Computed values

Calculations on Ni4Pd3Co (P4/mmm) with r²SCAN yield a net magnetic moment of 0.76 μB per atom.